Relaxed structures from a DFT study of the reaction S-H* + TiCl4 → S-TiCl3* + HCl (first ligand exchange) on zinc-blende ZnS(110), with one H2S for each top Zn, a third of them split into SH and H

They can include metastable forms and reference structures, such as a clean host or a free molecule. Learned potentials proposed many of the starting structures, and made any amorphous part.

A slab (Cl4H12S36TiZn30), relaxed in r2SCAN+rVV10 with the first 24 atoms held:
83
Lattice="11.3905 0 0 0 10.7391 0 0 0 27.5" pbc="T T F"
S 1.895 3.932 6.009
S 5.694 3.935 6.002
S 9.492 3.94 6
S 1.895 9.301 6.009
S 5.688 9.309 6
S 9.487 9.304 6.002
Zn 0.001 4.998 6.58
Zn 3.793 4.993 6.576
Zn 7.592 4.996 6.572
Zn 3.789 10.368 6.58
Zn 7.589 10.366 6.572
Zn 11.387 10.363 6.576
Zn 5.689 2.686 7.943
Zn 9.492 2.686 7.937
Zn 5.689 8.055 7.937
Zn 9.491 8.056 7.943
Zn 1.89 2.691 7.958
Zn 1.901 8.06 7.958
S 3.791 1.343 8.073
S 7.591 1.341 8.067
S 11.386 1.336 8.069
S -0.001 6.712 8.073
S 3.794 6.706 8.069
S 7.59 6.71 8.067
S 1.892 4.004 9.917
S 5.705 4.012 9.903
S 9.49 3.988 9.924
S 1.886 9.384 9.912
S 5.692 9.367 9.915
S 9.486 9.369 9.917
Zn 3.79 5.346 9.974
Zn 7.616 5.362 9.97
Zn 11.377 5.354 9.985
Zn 3.803 10.722 9.983
Zn 7.59 10.725 9.982
Zn 11.365 10.733 9.979
Zn 5.694 2.613 11.741
Zn 1.89 7.974 11.744
S 11.382 1.354 11.847
S 7.603 6.734 11.829
S 3.787 1.332 11.861
S 7.594 1.308 11.889
Zn 1.895 2.722 11.863
Zn 9.467 2.716 11.885
S 3.805 6.699 11.853
S 11.371 6.682 11.886
Zn 5.691 8.101 11.873
Zn 9.512 8.109 11.875
S 5.661 4.156 13.577
S 1.958 9.504 13.569
Zn 11.336 5.197 13.699
Zn 7.743 5.355 13.66
Zn 7.612 10.57 13.708
Zn 11.295 10.724 13.696
Zn 4.011 0.093 13.831
S 1.849 3.934 13.803
Zn 3.598 5.391 13.764
S 5.714 9.288 13.832
S 9.533 9.308 13.842
S 9.449 3.89 13.865
H 5.591 3.334 14.646
H 2.026 8.683 14.638
H 0.711 2.424 15.044
H 6.825 7.764 15.025
H 10.689 7.676 15.126
H 3.359 2.373 15.243
H 8.069 2.297 15.251
H 4.46 7.57 15.495
S 7.691 6.841 15.57
S 0.179 1.333 15.688
S 3.508 6.635 15.701
S 11.176 6.556 15.739
H 1.077 6.97 15.75
S 7.632 1.124 15.778
S 3.952 1.275 15.759
H 6.295 1.451 15.766
H 1.435 0.907 16.004
H 6.726 6.162 16.233
Cl 5.663 4.33 17.257
Cl 1.931 4.541 17.455
Ti 3.89 5.419 18.064
Cl 4.317 7.495 18.699
Cl 3.906 4.528 20.076

A slab (Cl4H12S36TiZn30), relaxed in r2SCAN+rVV10 with the first 24 atoms held:
83
Lattice="11.3905 0 0 0 10.7391 0 0 0 27.5" pbc="T T F"
S 1.895 3.932 6.009
S 5.694 3.935 6.002
S 9.492 3.94 6
S 1.895 9.301 6.009
S 5.688 9.309 6
S 9.487 9.304 6.002
Zn 0.001 4.998 6.58
Zn 3.793 4.993 6.576
Zn 7.592 4.996 6.572
Zn 3.789 10.368 6.58
Zn 7.589 10.366 6.572
Zn 11.387 10.363 6.576
Zn 5.689 2.686 7.943
Zn 9.492 2.686 7.937
Zn 5.689 8.055 7.937
Zn 9.491 8.056 7.943
Zn 1.89 2.691 7.958
Zn 1.901 8.06 7.958
S 3.791 1.343 8.073
S 7.591 1.341 8.067
S 11.386 1.336 8.069
S -0.001 6.712 8.073
S 3.794 6.706 8.069
S 7.59 6.71 8.067
S 1.893 4.002 9.914
S 5.703 4.01 9.909
S 9.49 3.987 9.928
S 1.887 9.386 9.911
S 5.695 9.367 9.916
S 9.483 9.372 9.915
Zn 3.79 5.345 9.973
Zn 7.615 5.359 9.969
Zn 11.378 5.35 9.98
Zn 3.806 10.721 9.983
Zn 7.59 10.731 9.986
Zn 11.364 10.733 9.981
Zn 1.894 7.981 11.744
Zn 5.688 2.615 11.752
S 7.601 6.728 11.832
S 3.789 1.322 11.866
S 7.595 1.321 11.891
S 11.379 1.347 11.853
Zn 1.897 2.708 11.851
Zn 9.476 2.722 11.897
S 3.805 6.698 11.851
S 11.371 6.691 11.871
Zn 5.691 8.1 11.874
Zn 9.504 8.11 11.871
S 5.655 4.158 13.597
S 1.947 9.493 13.581
Zn 11.352 5.2 13.671
Zn 7.738 5.352 13.663
Zn 7.604 10.582 13.705
Zn 11.291 10.714 13.705
Zn 4.002 0.081 13.84
S 1.85 3.919 13.786
Zn 3.579 5.384 13.758
S 5.719 9.29 13.83
S 9.514 9.309 13.837
S 9.465 3.908 13.879
H 5.588 3.342 14.672
H 2.004 8.666 14.65
H 0.716 2.414 15.047
H 10.451 7.594 15.123
H 6.841 7.76 15.093
H 8.026 2.315 15.258
H 3.375 2.366 15.276
H 4.528 7.625 15.337
S 0.026 6.746 15.593
S 3.528 6.758 15.617
S 7.696 6.804 15.587
S 0.18 1.326 15.692
S 7.618 1.13 15.777
S 3.953 1.253 15.774
H 6.269 1.428 15.774
H 1.434 0.896 16.013
H 6.744 6.157 16.296
H 10.584 6.086 16.415
Cl 2.126 4.606 17.256
Cl 5.621 4.242 17.42
Ti 4.023 5.709 17.865
Cl 5.184 7.631 18.121
Cl 3.562 5.546 20.015

A slab (Cl4H12S36TiZn30), relaxed in r2SCAN+rVV10 with the first 24 atoms held:
83
Lattice="11.3905 0 0 0 10.7391 0 0 0 27.5" pbc="T T F"
S 1.895 3.932 6.009
S 5.694 3.935 6.002
S 9.492 3.94 6
S 1.895 9.301 6.009
S 5.688 9.309 6
S 9.487 9.304 6.002
Zn 0.001 4.998 6.58
Zn 3.793 4.993 6.576
Zn 7.592 4.996 6.572
Zn 3.789 10.368 6.58
Zn 7.589 10.366 6.572
Zn 11.387 10.363 6.576
Zn 5.689 2.686 7.943
Zn 9.492 2.686 7.937
Zn 5.689 8.055 7.937
Zn 9.491 8.056 7.943
Zn 1.89 2.691 7.958
Zn 1.901 8.06 7.958
S 3.791 1.343 8.073
S 7.591 1.341 8.067
S 11.386 1.336 8.069
S -0.001 6.712 8.073
S 3.794 6.706 8.069
S 7.59 6.71 8.067
S 1.893 4.005 9.918
S 5.707 4.014 9.908
S 9.489 3.992 9.92
S 1.885 9.381 9.912
S 5.689 9.363 9.917
S 9.487 9.364 9.922
Zn 3.791 5.346 9.972
Zn 7.616 5.365 9.971
Zn 11.379 5.356 9.989
Zn 3.803 10.72 9.979
Zn 7.589 10.72 9.979
Zn 11.364 10.732 9.978
Zn 1.881 7.96 11.735
S 3.788 1.338 11.85
S 11.382 1.363 11.835
Zn 5.693 2.62 11.751
S 7.603 6.742 11.829
S 7.591 1.309 11.881
Zn 1.895 2.738 11.876
Zn 9.465 2.717 11.876
S 3.801 6.694 11.855
S 11.372 6.661 11.907
Zn 5.687 8.099 11.878
Zn 9.524 8.102 11.884
S 1.96 9.509 13.549
S 5.645 4.169 13.593
Zn 7.734 5.354 13.648
Zn 11.306 0.004 13.679
Zn 11.353 5.135 13.713
Zn 3.539 5.341 13.733
Zn 7.626 10.566 13.687
Zn 4.012 0.084 13.8
S 5.723 9.297 13.834
S 9.55 9.317 13.849
S 1.845 3.864 13.853
S 9.427 3.883 13.855
H 2.005 8.696 14.625
H 5.569 3.367 14.676
H 10.706 7.632 15.129
H 6.858 7.741 15.113
H 8.132 2.309 15.2
H 4.438 7.677 15.276
S 3.523 6.735 15.607
S 7.77 6.823 15.563
S 7.656 1.154 15.75
S 0.238 1.318 15.688
H 1.632 1.367 15.691
S 3.86 1.401 15.652
H 6.338 1.515 15.717
S 11.203 6.521 15.748
H 1.1 6.938 15.717
H 6.881 6.146 16.322
H 0.201 0.261 16.522
H 4.161 0.415 16.519
Cl 5.72 4.325 17.428
Cl 2.221 4.65 17.39
Ti 4.114 5.776 17.888
Cl 5.203 7.76 18.039
Cl 3.789 5.643 20.065

A slab (Cl4H12S36TiZn30), relaxed in r2SCAN+rVV10 with the first 24 atoms held:
83
Lattice="11.3905 0 0 0 10.7391 0 0 0 27.5" pbc="T T F"
S 1.895 3.932 6.009
S 5.694 3.935 6.002
S 9.492 3.94 6
S 1.895 9.301 6.009
S 5.688 9.309 6
S 9.487 9.304 6.002
Zn 0.001 4.998 6.58
Zn 3.793 4.993 6.576
Zn 7.592 4.996 6.572
Zn 3.789 10.368 6.58
Zn 7.589 10.366 6.572
Zn 11.387 10.363 6.576
Zn 5.69 2.686 7.943
Zn 9.492 2.686 7.937
Zn 5.688 8.055 7.937
Zn 9.491 8.056 7.943
Zn 1.89 2.691 7.958
Zn 1.901 8.06 7.958
S 3.791 1.343 8.074
S 7.591 1.341 8.067
S 11.386 1.336 8.069
S -0.001 6.712 8.073
S 3.794 6.706 8.069
S 7.59 6.71 8.067
S 1.893 4.006 9.918
S 5.707 4.013 9.91
S 9.489 3.992 9.92
S 1.885 9.381 9.912
S 5.689 9.363 9.916
S 9.487 9.364 9.923
Zn 3.791 5.346 9.972
Zn 7.616 5.365 9.971
Zn 11.379 5.356 9.99
Zn 3.803 10.72 9.98
Zn 7.589 10.72 9.98
Zn 11.364 10.731 9.977
Zn 1.881 7.962 11.736
S 11.382 1.363 11.834
Zn 5.694 2.621 11.754
S 7.603 6.741 11.829
S 3.788 1.338 11.851
S 7.591 1.309 11.882
Zn 1.895 2.738 11.875
Zn 9.464 2.716 11.875
S 3.801 6.695 11.855
S 11.372 6.661 11.909
Zn 5.689 8.099 11.877
Zn 9.524 8.102 11.885
S 1.96 9.512 13.549
S 5.645 4.169 13.599
Zn 7.736 5.353 13.649
Zn 11.306 0.005 13.678
Zn 11.353 5.133 13.713
Zn 3.539 5.34 13.73
Zn 7.627 10.565 13.69
Zn 4.016 0.084 13.802
S 5.725 9.296 13.834
S 9.552 9.317 13.85
S 1.845 3.863 13.852
S 9.428 3.881 13.855
H 1.999 8.7 14.625
H 5.566 3.367 14.683
H 10.707 7.627 15.134
H 6.862 7.733 15.124
H 8.131 2.304 15.204
H 4.428 7.697 15.256
S 3.518 6.751 15.595
S 7.78 6.818 15.563
S 0.239 1.322 15.686
H 1.631 1.367 15.694
S 3.87 1.397 15.657
H 6.336 1.51 15.719
S 11.205 6.516 15.75
H 1.102 6.934 15.717
S 7.656 1.15 15.754
H 6.902 6.135 16.33
H 0.196 0.267 16.523
H 4.172 0.408 16.521
Cl 2.252 4.646 17.368
Cl 5.725 4.356 17.472
Ti 4.115 5.822 17.873
Cl 5.238 7.795 17.986
Cl 3.721 5.784 20.042

A slab (H12S36Zn30), relaxed in r2SCAN+rVV10 with the first 24 atoms held:
78
Lattice="11.3905 0 0 0 10.7391 0 0 0 27.5" pbc="T T F"
S 1.895 3.932 6.009
S 5.694 3.935 6.002
S 9.492 3.94 6
S 1.895 9.301 6.009
S 5.688 9.309 6
S 9.487 9.304 6.002
Zn 0.001 4.998 6.58
Zn 3.793 4.993 6.576
Zn 7.592 4.996 6.572
Zn 3.789 10.368 6.58
Zn 7.589 10.366 6.572
Zn 11.387 10.363 6.576
Zn 5.69 2.686 7.943
Zn 9.492 2.686 7.937
Zn 5.688 8.055 7.937
Zn 9.491 8.056 7.943
Zn 1.89 2.691 7.958
Zn 1.901 8.06 7.958
S 3.791 1.343 8.074
S 7.591 1.341 8.067
S 11.386 1.336 8.069
S -0.001 6.712 8.073
S 3.794 6.706 8.069
S 7.59 6.71 8.067
S 1.893 4.002 9.924
S 5.705 4.012 9.897
S 9.491 3.993 9.926
S 1.881 9.385 9.912
S 5.692 9.366 9.913
S 9.487 9.366 9.921
Zn 11.363 0.001 9.984
Zn 3.791 5.347 9.977
Zn 7.614 5.367 9.98
Zn 11.382 5.351 9.978
Zn 3.799 10.715 9.977
Zn 7.592 10.719 9.974
Zn 5.685 2.594 11.72
Zn 1.903 7.976 11.742
S 3.773 1.323 11.854
S 7.607 1.318 11.869
S 11.386 1.359 11.858
Zn 1.902 2.739 11.886
Zn 9.473 2.731 11.892
S 3.807 6.695 11.853
S 7.593 6.72 11.859
S 11.373 6.694 11.869
Zn 5.687 8.1 11.874
Zn 9.498 8.094 11.873
S 5.617 4.105 13.546
S 1.97 9.482 13.595
Zn 11.333 5.211 13.666
Zn 7.663 5.324 13.693
Zn 7.626 10.583 13.673
Zn 11.309 10.699 13.682
Zn 4.029 0.097 13.823
S 1.851 3.964 13.824
Zn 3.582 5.47 13.831
S 5.737 9.318 13.812
S 9.532 9.301 13.841
S 9.441 3.921 13.871
H 5.546 3.269 14.605
H 2.02 8.649 14.659
H 0.716 2.42 15.011
H 10.5 7.676 15.058
H 4.346 7.751 15.122
H 7.061 7.77 15.096
H 8.111 2.313 15.201
H 3.349 2.388 15.199
S 11.292 6.707 15.639
S 7.667 1.149 15.747
S 0.192 1.329 15.668
S 3.967 1.316 15.74
H 6.333 1.478 15.723
S 7.315 6.585 15.716
S 3.811 6.672 15.736
H 5.923 6.371 15.846
H 1.452 0.91 15.977
H 10.236 6.121 16.232

A slab (H12S36Zn30), relaxed in r2SCAN+rVV10 with the first 24 atoms held:
78
Lattice="11.3905 0 0 0 10.7391 0 0 0 27.5" pbc="T T F"
S 1.895 3.932 6.009
S 5.694 3.935 6.002
S 9.492 3.94 6
S 1.895 9.301 6.009
S 5.688 9.309 6
S 9.487 9.304 6.002
Zn 0.001 4.998 6.58
Zn 3.793 4.993 6.576
Zn 7.592 4.996 6.572
Zn 3.789 10.368 6.58
Zn 7.589 10.366 6.572
Zn 11.387 10.363 6.576
Zn 5.689 2.686 7.943
Zn 9.492 2.686 7.937
Zn 5.689 8.055 7.937
Zn 9.491 8.056 7.943
Zn 1.89 2.691 7.958
Zn 1.901 8.06 7.958
S 3.791 1.343 8.073
S 7.591 1.341 8.067
S 11.386 1.336 8.069
S -0.001 6.712 8.073
S 3.794 6.706 8.069
S 7.59 6.71 8.067
S 1.893 4.002 9.922
S 5.707 4.013 9.901
S 9.491 3.993 9.923
S 1.881 9.386 9.908
S 5.692 9.367 9.911
S 9.485 9.363 9.926
Zn 3.791 5.345 9.976
Zn 7.616 5.367 9.976
Zn 11.381 5.355 9.984
Zn 3.801 10.717 9.977
Zn 7.592 10.722 9.978
Zn 11.36 10.736 9.981
Zn 5.689 2.61 11.735
Zn 1.899 7.979 11.739
S 7.597 6.725 11.849
S 3.783 1.329 11.852
S 7.6 1.314 11.879
S 11.38 1.357 11.852
Zn 1.899 2.727 11.874
Zn 9.467 2.726 11.884
S 3.805 6.697 11.85
S 11.377 6.685 11.883
Zn 5.688 8.098 11.867
Zn 9.509 8.095 11.886
S 5.614 4.135 13.568
S 1.974 9.505 13.571
Zn 11.331 5.196 13.684
Zn 7.681 5.33 13.677
Zn 7.647 10.567 13.682
Zn 11.297 10.7 13.679
Zn 4.029 0.101 13.821
S 1.849 3.942 13.817
Zn 3.56 5.471 13.82
S 5.738 9.311 13.811
S 9.433 3.909 13.863
S 9.544 9.279 13.865
H 5.541 3.289 14.62
H 2.045 8.661 14.625
H 0.719 2.417 15.012
H 6.864 7.787 15.007
H 8.147 2.297 15.198
H 3.342 2.383 15.194
H 10.828 7.665 15.2
H 4.243 7.753 15.196
S 7.684 1.142 15.75
S 0.184 1.33 15.667
S 3.98 1.321 15.734
H 6.357 1.49 15.713
S 3.607 6.691 15.734
S 7.402 6.702 15.663
H 1.229 6.86 15.714
S 11.292 6.51 15.752
H 1.438 0.899 15.978
H 6.15 6.268 15.977

A slab (Cl3H11S36TiZn30), relaxed in r2SCAN+rVV10 with the first 24 atoms held:
81
Lattice="11.3905 0 0 0 10.7391 0 0 0 27.5" pbc="T T F"
S 1.895 3.932 6.009
S 5.694 3.935 6.002
S 9.492 3.94 6
S 1.895 9.301 6.009
S 5.688 9.309 6
S 9.487 9.304 6.002
Zn 0.001 4.998 6.58
Zn 3.793 4.993 6.576
Zn 7.592 4.996 6.572
Zn 3.789 10.368 6.58
Zn 7.589 10.366 6.572
Zn 11.387 10.363 6.576
Zn 5.689 2.686 7.943
Zn 9.492 2.686 7.937
Zn 5.689 8.055 7.937
Zn 9.491 8.056 7.943
Zn 1.89 2.691 7.958
Zn 1.901 8.06 7.958
S 3.791 1.343 8.073
S 7.591 1.341 8.067
S 11.386 1.336 8.069
S -0.001 6.712 8.073
S 3.794 6.706 8.069
S 7.59 6.71 8.067
S 1.894 4.003 9.918
S 5.705 4.012 9.908
S 9.491 3.991 9.92
S 1.886 9.383 9.913
S 5.69 9.364 9.914
S 9.485 9.368 9.919
Zn 3.79 5.347 9.977
Zn 7.616 5.361 9.97
Zn 11.38 5.353 9.983
Zn 3.804 10.723 9.983
Zn 7.588 10.723 9.979
Zn 11.364 10.732 9.979
Zn 5.69 2.615 11.747
Zn 1.891 7.971 11.742
S 11.382 1.358 11.843
S 7.603 6.729 11.831
S 3.787 1.33 11.864
S 7.596 1.315 11.879
Zn 1.897 2.725 11.868
Zn 9.467 2.719 11.877
S 3.803 6.694 11.862
S 11.371 6.68 11.883
Zn 5.693 8.098 11.875
Zn 9.511 8.105 11.88
S 5.644 4.154 13.597
S 1.958 9.507 13.563
Zn 11.338 5.181 13.679
Zn 7.729 5.356 13.665
Zn 7.626 10.56 13.679
Zn 11.296 10.732 13.694
Zn 4.025 0.06 13.814
S 1.846 3.922 13.817
Zn 3.578 5.382 13.774
S 5.738 9.287 13.824
S 9.544 9.301 13.848
S 9.44 3.893 13.858
H 2.027 8.695 14.637
H 5.565 3.338 14.671
H 0.654 2.456 15.031
H 6.75 7.733 15.041
H 10.766 7.67 15.144
H 8.112 2.304 15.216
S 3.632 6.791 15.629
S 7.634 6.82 15.585
S 7.643 1.143 15.748
S 0.192 1.336 15.679
S 3.905 1.34 15.689
H 6.316 1.49 15.692
S 11.209 6.525 15.739
H 1.131 6.873 15.735
H 1.492 0.987 15.93
H 6.67 6.122 16.226
H 4.316 0.354 16.509
Cl 5.505 4.317 17.44
Ti 3.66 5.558 17.446
Cl 1.87 4.286 17.521
Cl 3.681 6.94 19.141

A slab (Cl3H11S36TiZn30), relaxed in r2SCAN+rVV10 with the first 24 atoms held:
81
Lattice="11.3905 0 0 0 10.7391 0 0 0 27.5" pbc="T T F"
S 1.895 3.932 6.009
S 5.694 3.935 6.002
S 9.492 3.94 6
S 1.895 9.301 6.009
S 5.688 9.309 6
S 9.487 9.304 6.002
Zn 0.001 4.998 6.58
Zn 3.793 4.993 6.576
Zn 7.592 4.996 6.572
Zn 3.789 10.368 6.58
Zn 7.589 10.366 6.572
Zn 11.387 10.363 6.576
Zn 5.689 2.686 7.943
Zn 9.492 2.686 7.937
Zn 5.689 8.055 7.937
Zn 9.491 8.056 7.943
Zn 1.89 2.691 7.958
Zn 1.901 8.06 7.958
S 3.791 1.343 8.073
S 7.591 1.341 8.067
S 11.386 1.336 8.069
S -0.001 6.712 8.073
S 3.794 6.706 8.069
S 7.59 6.71 8.067
S 1.893 4.002 9.921
S 5.702 4.014 9.907
S 9.493 3.993 9.919
S 1.887 9.382 9.916
S 5.691 9.363 9.912
S 9.487 9.365 9.921
Zn 3.786 5.349 9.978
Zn 7.614 5.359 9.968
Zn 11.383 5.357 9.986
Zn 3.805 10.721 9.981
Zn 7.589 10.721 9.978
Zn 11.365 10.731 9.977
Zn 5.691 2.616 11.745
S 11.384 1.358 11.84
S 7.601 6.726 11.829
Zn 1.89 7.982 11.757
S 3.79 1.33 11.857
S 7.596 1.314 11.877
Zn 1.903 2.726 11.873
Zn 9.47 2.713 11.869
S 3.798 6.696 11.862
S 11.375 6.68 11.893
Zn 5.689 8.094 11.87
Zn 9.509 8.1 11.88
S 5.648 4.155 13.596
S 1.953 9.527 13.582
Zn 11.36 5.173 13.687
Zn 7.717 5.367 13.672
Zn 7.609 10.56 13.681
Zn 11.277 10.719 13.68
Zn 4.03 0.068 13.815
S 1.859 3.905 13.831
S 9.44 3.907 13.845
Zn 3.576 5.378 13.772
S 5.727 9.277 13.819
S 9.526 9.296 13.848
H 5.566 3.341 14.673
H 2.019 8.716 14.657
H 6.745 7.74 15.038
H 10.769 7.665 15.144
H 1.083 2.156 15.201
H 7.93 2.335 15.186
H 10.526 2.217 15.267
S 3.967 1.412 15.64
S 3.63 6.794 15.623
S 7.628 6.827 15.587
S 7.558 1.152 15.732
S 0.092 1.334 15.668
H 6.185 1.407 15.673
S 11.212 6.521 15.741
H 1.133 6.874 15.744
H 6.663 6.131 16.229
H 4.226 0.431 16.524
Ti 3.659 5.573 17.449
Cl 1.869 4.303 17.537
Cl 5.508 4.337 17.45
Cl 3.682 6.968 19.134

A slab (Cl3H11S36TiZn30), relaxed in r2SCAN+rVV10 with the first 24 atoms held:
81
Lattice="11.3905 0 0 0 10.7391 0 0 0 27.5" pbc="T T F"
S 1.895 3.932 6.009
S 5.694 3.935 6.002
S 9.492 3.94 6
S 1.895 9.301 6.009
S 5.688 9.309 6
S 9.487 9.304 6.002
Zn 0.001 4.998 6.58
Zn 3.793 4.993 6.576
Zn 7.592 4.996 6.572
Zn 3.789 10.368 6.58
Zn 7.589 10.366 6.572
Zn 11.387 10.363 6.576
Zn 5.69 2.686 7.943
Zn 9.492 2.686 7.937
Zn 5.688 8.055 7.937
Zn 9.491 8.056 7.943
Zn 1.89 2.691 7.958
Zn 1.901 8.06 7.958
S 3.791 1.343 8.074
S 7.591 1.341 8.067
S 11.386 1.336 8.069
S -0.001 6.712 8.073
S 3.794 6.706 8.069
S 7.59 6.71 8.067
S 1.894 4 9.925
S 5.702 4.009 9.905
S 9.491 3.999 9.916
S 1.884 9.385 9.914
S 5.692 9.369 9.907
S 9.486 9.359 9.926
Zn 3.787 5.35 9.982
Zn 7.611 5.364 9.975
Zn 11.385 5.357 9.988
Zn 3.801 10.718 9.977
Zn 7.595 10.72 9.978
Zn 11.36 10.731 9.975
Zn 5.698 2.603 11.74
Zn 1.896 7.981 11.748
S 11.375 1.362 11.833
S 7.595 6.726 11.844
S 3.783 1.328 11.86
S 7.608 1.31 11.879
Zn 1.894 2.733 11.885
Zn 9.467 2.738 11.877
S 3.799 6.697 11.862
S 11.381 6.683 11.89
Zn 5.686 8.09 11.855
Zn 9.509 8.087 11.884
S 5.629 4.137 13.558
S 1.936 9.524 13.594
Zn 11.36 5.192 13.697
Zn 7.684 5.35 13.685
Zn 7.65 10.559 13.681
Zn 11.243 10.727 13.665
Zn 4.001 0.022 13.772
S 1.857 3.917 13.833
S 9.439 3.929 13.848
Zn 3.564 5.441 13.827
S 5.742 9.303 13.799
S 9.536 9.26 13.866
H 5.561 3.33 14.636
H 1.995 8.701 14.664
H 6.91 7.793 15.049
H 8.207 2.307 15.148
H 0.84 2.359 15.052
H 4.24 7.724 15.216
H 10.916 7.671 15.25
S 3.953 1.417 15.634
S 11.339 1.449 15.587
S 7.763 1.16 15.74
H 6.45 1.507 15.733
S 7.406 6.684 15.686
S 11.346 6.494 15.775
S 3.653 6.632 15.751
H 1.294 6.81 15.758
H 6.131 6.285 15.976
H 0.903 0.743 16.233
Ti 3.921 0.168 17.439
Cl 2.081 9.659 17.404
Cl 5.703 9.619 17.489
Cl 3.903 1.523 19.152

A slab (Cl3H11S36TiZn30), relaxed in r2SCAN+rVV10 with the first 24 atoms held:
81
Lattice="11.3905 0 0 0 10.7391 0 0 0 27.5" pbc="T T F"
S 1.895 3.932 6.009
S 5.694 3.935 6.002
S 9.492 3.94 6
S 1.895 9.301 6.009
S 5.688 9.309 6
S 9.487 9.304 6.002
Zn 0.001 4.998 6.58
Zn 3.793 4.993 6.576
Zn 7.592 4.996 6.572
Zn 3.789 10.368 6.58
Zn 7.589 10.366 6.572
Zn 11.387 10.363 6.576
Zn 5.69 2.686 7.943
Zn 9.492 2.686 7.937
Zn 5.688 8.055 7.937
Zn 9.491 8.056 7.943
Zn 1.89 2.691 7.958
Zn 1.901 8.06 7.958
S 3.791 1.343 8.074
S 7.591 1.341 8.067
S 11.386 1.336 8.069
S -0.001 6.712 8.073
S 3.794 6.706 8.069
S 7.59 6.71 8.067
S 1.896 4.001 9.914
S 5.699 4.014 9.908
S 9.484 3.993 9.926
S 1.886 9.391 9.902
S 5.703 9.362 9.92
S 9.482 9.36 9.925
Zn 11.377 5.347 9.974
Zn 3.787 5.353 9.983
Zn 7.611 5.365 9.974
Zn 3.813 10.711 9.974
Zn 7.6 10.734 9.991
Zn 11.354 10.73 9.975
Zn 5.693 2.608 11.74
Zn 1.875 8 11.745
S 11.358 1.366 11.83
Zn 1.903 2.68 11.831
S 7.596 6.719 11.848
S 3.799 1.306 11.859
S 7.608 1.326 11.898
Zn 9.473 2.758 11.911
S 3.792 6.71 11.87
S 11.377 6.684 11.857
Zn 5.696 8.099 11.882
Zn 9.506 8.1 11.894
S 5.666 4.137 13.594
S 1.941 9.549 13.551
Zn 0.027 5.213 13.674
Zn 3.583 5.363 13.737
Zn 7.745 5.361 13.694
Zn 7.638 10.546 13.685
Zn 11.254 10.711 13.655
Zn 4.035 0.08 13.844
S 1.875 3.873 13.776
S 5.73 9.277 13.842
S 9.502 3.954 13.899
S 9.528 9.267 13.866
H 5.545 3.276 14.633
H 1.737 8.721 14.599
H 0.738 2.392 15.038
H 6.807 7.781 15.041
H 3.332 2.343 15.234
H 8.16 2.278 15.23
S 0.438 6.811 15.478
H 3.621 7.715 15.454
S 0.116 1.337 15.662
S 4.023 1.303 15.745
H 6.366 1.481 15.729
S 7.552 6.785 15.651
S 7.691 1.119 15.762
S 3.636 6.419 15.819
H 10.572 6.95 15.943
H 1.315 0.839 16.055
H 6.443 6.211 16.166
Ti 1.634 6.017 17.417
Cl 2.548 4.021 17.616
Cl 11.07 5.597 18.375
Cl 2.39 7.623 18.7
